Ti6Mn9Ga2Si in No. 20 by r2SCAN (remark: the magnetic order is undecided) -> maximum magnetic moment on an individual atom 3.03 μ_B, magnetization 0.19 T, absolute spin polarisation at the Fermi level 5 %
MnCo20Al2B7 in No. 225 by r2SCAN -> maximum magnetic moment on an individual atom 3.53 μ_B, magnetization 1.11 T, absolute spin polarisation at the Fermi level 6 %, energy change from FM to the most stable non-FM ordering 26 meV per magnetic atom
Cu6Ni3W4S20 in No. 5 by r2SCAN+rVV10 (remark: the magnetic order is undecided) -> maximum magnetic moment on an individual atom 1.25 μ_B, magnetization 0.04 T, absolute spin polarisation at the Fermi level 13 %
CaMn2N3 in No. 13 by r2SCAN -> maximum magnetic moment on an individual atom 2.54 μ_B, magnetization 0.00 T, energy change from FM to the most stable non-FM ordering -318 meV per magnetic atom
Nb2Fe in P4/mmm by r2SCAN -> maximum magnetic moment on an individual atom 2.15 μ_B, magnetization 0.28 T, absolute spin polarisation at the Fermi level 29 %, energy change from FM to the most stable non-FM ordering 6 meV per magnetic atom
FeCoAl4 in No. 123 by r2SCAN -> maximum magnetic moment on an individual atom 2.13 μ_B, magnetization 0.20 T, absolute spin polarisation at the Fermi level 1 %, energy change from FM to the most stable non-FM ordering 37 meV per magnetic atom
InWN3 in No. 160 by r2SCAN (remark: the magnetic order is undecided) -> maximum magnetic moment on an individual atom 0.16 μ_B, magnetization 0.07 T, absolute spin polarisation at the Fermi level 57 %, energy change from FM to the most stable non-FM ordering 2 meV per magnetic atom
FeNb5O14 in No. 2 by r2SCAN -> maximum magnetic moment on an individual atom 3.53 μ_B, magnetization 0.00 T, energy change from FM to the most stable non-FM ordering -349 meV per magnetic atom
TiTaMn6 in Pmm2 by r2SCAN -> maximum magnetic moment on an individual atom 3.58 μ_B, magnetization 0.00 T, absolute spin polarisation at the Fermi level 0.00 %, energy change from FM to the most stable non-FM ordering -35.1 meV per magnetic atom
TlRuO4 in No. 14 by HSE06 -> maximum magnetic moment on an individual atom 1.44 μ_B, magnetization 0.00 T, energy change from FM to the most stable non-FM ordering -115 meV per magnetic atom
Ta2MoN5 in No. 5 by r2SCAN -> maximum magnetic moment on an individual atom 0.36 μ_B, magnetization 0.00 T, energy change from FM to the most stable non-FM ordering -6 meV per magnetic atom
Ba2Fe3O7 in Cmc21 by r2SCAN -> maximum magnetic moment on an individual atom 3.48 μ_B, magnetization 0.00 T, energy change from FM to the most stable non-FM ordering -455 meV per magnetic atom
Ni2WO6 in No. 149 by r2SCAN+U -> maximum magnetic moment on an individual atom 1.70 μ_B, magnetization 0.25 T, energy change from FM to the most stable non-FM ordering 2 meV per magnetic atom
Mn2BeAl in No. 216 by OFR2 -> maximum magnetic moment on an individual atom 1.11 μ_B, magnetization 0.00 T, absolute spin polarisation at the Fermi level 0.00 %, energy change from FM to the most stable non-FM ordering -33 meV per magnetic atom
rubidium ruthenate (Rb2RuO4) in No. 14 by r2SCAN -> maximum magnetic moment on an individual atom 0.79 μ_B, magnetization 0.00 T, energy change from FM to the most stable non-FM ordering -4.1 meV per magnetic atom
TiNbF6 in No. 2 by r2SCAN+U -> maximum magnetic moment on an individual atom 0.94 μ_B, magnetization 0.27 T, energy change from FM to the most stable non-FM ordering 10 meV per magnetic atom
Ti6Mn23 in No. 225 by r2SCAN -> maximum magnetic moment on an individual atom 3.39 μ_B, magnetization 0.75 T, absolute spin polarisation at the Fermi level 19 %
CuTiMoS4 in Imma by r2SCAN -> maximum magnetic moment on an individual atom 1.59 μ_B, magnetization 0.00 T, absolute spin polarisation at the Fermi level 0.00 %, energy change from FM to the most stable non-FM ordering -163 meV per magnetic atom
CuGe2O5 in No. 12 by r2SCAN -> maximum magnetic moment on an individual atom 0.58 μ_B, magnetization 0.00 T, energy change from FM to the most stable non-FM ordering -43 meV per magnetic atom
MnNbO4 in No. 109 by r2SCAN+U -> maximum magnetic moment on an individual atom 3.39 μ_B, magnetization 0.69 T, energy change from FM to the most stable non-FM ordering 9 meV per magnetic atom
NiCoMnMo4B7N7S8Cl6 in No. 147 by r2SCAN+rVV10 (remark: the magnetic order is undecided) -> maximum magnetic moment on an individual atom 4.48 μ_B, magnetization 0.00 T, energy change from FM to the most stable non-FM ordering -3 meV per magnetic atom
CsTlCrGeBr6 in F-43m by r2SCAN+rVV10 (remark: the magnetic order is undecided) -> maximum magnetic moment on an individual atom 3.56 μ_B, magnetization 0.15 T, absolute spin polarisation at the Fermi level 100 %, energy change from FM to the most stable non-FM ordering 3.8 meV per magnetic atom
CuZnCoFeS4 in No. 82 by r2SCAN+rVV10 -> maximum magnetic moment on an individual atom 3.47 μ_B, magnetization 0.16 T, energy change from FM to the most stable non-FM ordering -251 meV per magnetic atom
W3Co2Al in No. 227 by r2SCAN -> maximum magnetic moment on an individual atom 1.49 μ_B, magnetization 0.55 T, absolute spin polarisation at the Fermi level 16 %, energy change from FM to the most stable non-FM ordering 47 meV per magnetic atom